Computed values

[transition-state theory with Eckart tunneling on PBE0-D3(BJ)//ωB97X-D3(BJ)] the gas-phase reaction HfCl4 + Si(OOH)(OSiH3)3 → Hf(OOSi(OSiH3)3)Cl3 + HCl, second reactant: a molecular model of a hydroperoxide; surface modeled: silica (remark: not checked against measurements; another of the model's groups binds in the highest saddle, which may lie too low; overstated, as the saddle lies below the reactants): log₁₀ of the second-order rate constant (cm³ molecule⁻¹ s⁻¹) in the infinite-pressure limit at 100 °C = -13.0, log₁₀ of the second-order rate constant (cm³ molecule⁻¹ s⁻¹) in the infinite-pressure limit at 200 °C = -13.7, log₁₀ of the second-order rate constant (cm³ molecule⁻¹ s⁻¹) in the infinite-pressure limit at 300 °C = -14.2, log₁₀ of the second-order rate constant (cm³ molecule⁻¹ s⁻¹) in the infinite-pressure limit at 400 °C = -14.4
[transition-state theory with Eckart tunneling on r²SCAN-D4//ωB97X-D3(BJ)] gas-phase reaction Si(CH3)3(NHSi(CH3)3) + cyclo[NHSiH2NHSiH2] → Si(CH3)3(cyclo[NSiH2NHSiH2]) + Si(CH3)3(NH2), second reactant: a molecular model of a silazane ring of two Si; surface modeled: silicon nitride (remark: not checked against measurements; a structure keeps a stray imaginary mode): log₁₀ of the second-order rate constant (cm³ molecule⁻¹ s⁻¹) in the infinite-pressure limit at 100 °C = -35.5, log₁₀ of the second-order rate constant (cm³ molecule⁻¹ s⁻¹) in the infinite-pressure limit at 200 °C = -31.5, log₁₀ of the second-order rate constant (cm³ molecule⁻¹ s⁻¹) in the infinite-pressure limit at 300 °C = -28.9, log₁₀ of the second-order rate constant (cm³ molecule⁻¹ s⁻¹) in the infinite-pressure limit at 400 °C = -27.0
[transition-state theory with Eckart tunneling on PBE0-D3(BJ)//ωB97X-D3(BJ) (ωB97X-V for some structures)] the gas-phase ligand exchange MoCl4 + SiH2Cl2 → MoHCl3 + SiHCl3 (remark: not checked against measurements): log₁₀ of the second-order rate constant (cm³ molecule⁻¹ s⁻¹) in the infinite-pressure limit at 100 °C = -26.1, log₁₀ of the second-order rate constant (cm³ molecule⁻¹ s⁻¹) in the infinite-pressure limit at 200 °C = -23.7, log₁₀ of the second-order rate constant (cm³ molecule⁻¹ s⁻¹) in the infinite-pressure limit at 300 °C = -22.1, log₁₀ of the second-order rate constant (cm³ molecule⁻¹ s⁻¹) in the infinite-pressure limit at 400 °C = -21.0
[transition-state theory with Eckart tunneling on PW6B95-D3(BJ)//ωB97X-D3(BJ)] gas-phase proton-transfer reaction SiHCl₃ + (CH₃)₂NNH₂ → SiCl₃NHN(CH₃)₂ + H₂ (remark: the same calculation in ωB97M-V missed its lab check on rates): log₁₀ of the second-order rate constant (cm³ molecule⁻¹ s⁻¹) in the infinite-pressure limit at 100 °C = -35.3, log₁₀ of the second-order rate constant (cm³ molecule⁻¹ s⁻¹) in the infinite-pressure limit at 200 °C = -31.3, log₁₀ of the second-order rate constant (cm³ molecule⁻¹ s⁻¹) in the infinite-pressure limit at 300 °C = -28.6, log₁₀ of the second-order rate constant (cm³ molecule⁻¹ s⁻¹) in the infinite-pressure limit at 400 °C = -26.6